With r²SCAN ΔSCF on r²SCAN+rVV10 geometries, we obtain for a C atom (in C2H2; bonded to H and C, and to 3 Ta of the surface; one of 2 alike) of reacted C2H4 (split into C2H2 (on Ta) and 2 × H (on Ta)) on uncovered (110) face of tantalum (adsorbate coverage of 0.81 per nm²) (remark: other products may be lower) a BE(C 1s) relative to the Fermi edge with single-line experimental calibration of 283.41 eV.

Calculations on the recoil ejection of H from the surface of (0001) surface of α-quartz SiO2, originally bare and siloxane-terminated, then dosed with 3.5 HCl per nm² (H recoil perpendicular to and away from the surface, outermost site, 1 H–O surface bond, cell area 1.44 nm², 0 K) with r²SCAN molecular dynamics (remark: not checked against measurements) yield an outward E_kin of H after escape (estimate for 5.906 eV recoil) of 0.23 eV and an outward E_kin of H after escape (estimate for 7.933 eV recoil) of 2.30 eV.

With DD-PBE0 on HSE06 geometries, we obtain for the As_N-Li_Ga associate in GaN (charge -1, spin 1/2, about C3v symmetry, nucleus: Ga with 3 N at 1.93 to 1.95 Å and 1 As at 2.30 Å, 2.3 Å from the atom with the most spin, mean of 3 alike) a CQ(⁶⁹Ga) of -7.77 MHz and a spin density integrated over the atom's Voronoi cell of 0.026 electrons.

Calculations on a substrate-free HfO2 film with a thickness of 6 cation layers, cut parallel to the (100) plane of the polar Pca21 crystal (polar axis along c, 1×2 cell, no passivation, 1 Hf replaced by Y with 1 interstitial H per 51 Å² cell, dopants in the first cation layer) with r²SCAN on r²SCAN+rVV10 geometries (remark: not checked against measurements; the doped film is only metastable) yield a dissolution energy of bixbyite Y2O3 and H2O in the host, releasing monoclinic HfO2 of -1.484 eV per Y and a Δ(E_vac,near − E_vac,far) on doping (faces near to and far from the dopants) of -1.34 eV.

With RPBE//rev-vdW-DF2, we obtain for Cl atom on the mixed Co/Si-terminated CoSi(100) surface bearing 4.3 PF3/nm² (surface cell area 1.17 nm²) (remark: the same calculation in rev-vdW-DF2 missed its lab check on clean surfaces) an E_ads (negative if bound) of -2.79 eV and a shift in adsorption energy vs. the clean surface (positive if weaker) of 0.22 eV.

With rev-vdW-DF2, we obtain for outward diffusion of O at the Si-terminated C49-TiSi2(021) surface (axes a < c < b, the most weakly bound atom of an adsorbed layer of 9.8 O atoms/nm² (8 per cell), with the others left on the surface, from its most stable site 2.37 to 4.73 Å deep to that up to 2.37 Å deep) (remark: not checked against measurements; the real surface would probably be partly covered by its own adatoms; the layer reconstructs the surface, and other reconstructions may be lower; a whole plane shifted sideways, so it may depend on the slab's size; not the effective barrier, as the route passes a lower minimum that would trap the atom) a transition-state energy relative to the initial state, excluding zero-point energy of 0.03 eV.

Calculations on the Σ9 (221)[1-10] symmetric tilt GB in fcc Al with substitutional Cd (areal density of 1 Cd per 0.48 nm² of interface, extension normal to the interface at 0 K, in-plane cell vectors frozen, 80-site bicrystal, minimum width 5.6 Å, interfaces 14 Å apart, strain relative to the Cd-free bicrystal length, tensile stress positive) with r2SCAN yield a tensile stress at 0% strain of -0.8 GPa, a tensile stress at 3% strain of 2.7 GPa, a tensile stress at 6% strain of 5.1 GPa, a tensile stress at 9% strain of 6.9 GPa, a tensile stress at 12% strain of 7.3 GPa and a tensile stress at 15% strain of 7.8 GPa.

With r2SCAN, we obtain for cubic AlSb (F-43m) (under uniaxial tension along [100], all other stress components relaxed) a strain energy at 1% tensile strain of 0.6 meV per atom, a strain energy at 2.5% tensile strain of 3.6 meV per atom, a strain energy at 5% tensile strain of 14.4 meV per atom, a strain energy at 7.5% tensile strain of 32.7 meV per atom, a strain energy at 10% tensile strain of 58.7 meV per atom and a strain energy at 12.5% tensile strain of 92.2 meV per atom.

With TASK, we obtain for O interstitial near the amorphous Al2O3/amorphous In3GaZn2O8 interface (1.3 Å from interface 1 in a-Al2O3, bonded to 2 O for q = +2 and to 3 Al for q = -2) (remark: one site in one model; the glass itself may hold the carrier; includes a wider rearrangement of the stack; the defect moves or rebonds away from this site; not converged with the cell's size; its depth differs with its charge; the same calculation in HSE06 missed its lab check) a thermodynamic charge-state transition energy (0/-2) measured from the valence band top of amorphous In3GaZn2O8 of 0.46 eV.

With r2SCAN, we obtain for tetragonal (P42/nmc) Hf0.5Zr0.5O2 with Al on 6.25% of the cation sites, Ti on 3.12% of the cation sites and compensating vacancies on 1.56% of the O sites (stress-free, one quasi-random Zr15Hf14Al2TiO63 cell) (remark: not checked against measurements; the tetragonal cell is distorted, and is tetragonal only on average) a shortest edge length of the pseudo-cubic unit cell of 5.063 Å, a length of the middle pseudocubic axis of 5.069 Å and a longest pseudocubic lattice parameter of 5.218 Å.

With LDA, we obtain for Sr and Hf co-doped wurtzite GaN (25% and 25% of cation sites, respectively) (zero stress, one Ga24Sr12Hf12N48 SQS supercell, coherent switching path through the planar layered-hexagonal structure) (remark: the same calculation in r2SCAN+rVV10 missed its lab check; real films switch at far lower fields) an intrinsic switching field from the maximum slope of the energy path, forward of 26.7 MV/cm and a homogeneous-switching coercive field from the path's steepest slope, backward of 19.6 MV/cm.

Calculations on the P_Si-V_N associate in β-Si3N4 (N site with Si coordination number 3 and average bond distance 1.74 Å, supercell moment 0 μB for charge -2, 1 μB for charge -3) with HSE06 (remark: it has rearranged away from the named sites) yield an offset ΔQ of the potential energy curve minima for charge states -2 and -3 of 3.95 amu^½ Å and a maximum displacement of any atom between the q = -2 and q = -3 geometries of 0.50 Å.

Calculations on a Si-site vacancy close to the interface of a HfO2/SiO2 bilayer on Si(001) (Si side of interface 1 (upper Si(001) face adjoining SiO2), depth 4.4 Å, site with 4 Si neighbors) with HISS (remark: one site in one model; a nearby site is lower; a lower state of another sort isn't counted; the defect moves or rebonds away from this site; the same calculation in HSE06 missed its lab check) yield an ε(-1/-2) − E_VBM, Si of 1.39 eV.

With r²SCAN on HSE06 geometries, we obtain for the F_O-Hf_Al associate in theta-Al2O3 (C2/m) (charge -1, spin 1/2, on the O site with 3 Al at a mean 1.83 Å and the Al site with 6 O at a mean 1.93 Å, about C1 symmetry, nucleus: Al with 3 O at 1.80 to 1.89 Å, 2.8 Å from the atom with the most spin) an aluminum-27 nuclear quadrupole coupling eQV_zz/h of -11.7 MHz and a spin density integrated over the atom's Voronoi cell of 0.080 electrons.

With HSE06 on r²SCAN geometries, we obtain for a Ga atom (bonded to 6 O; 3.44 Å from the defect) at interstitial H (charge -1; as H on metal; nearest metals Ga at 1.6 Å, Zn at 1.8 Å, Ga at 2.8 Å, Ga at 2.9 Å and Ga at 3.0 Å) in amorphous In-Ga-Zn oxide (In:Ga:Zn = 1:4:1) (remark: such values missed their lab check; a learned potential made the glass; usually not the lowest form at this charge) a ⁷¹Ga quadrupolar coupling constant C_Q of 19.3 MHz.

With r²SCAN+rVV10, we obtain for one O atom on a suspended h-BN monolayer with a N-centred tetravacancy (the N and its three nearest neighbours removed) (remark: not checked against measurements; roughly relaxed, and needn't be a minimum or a saddle) a constrained energy at the widest channel's bottleneck relative to the free atom of 0.61 eV.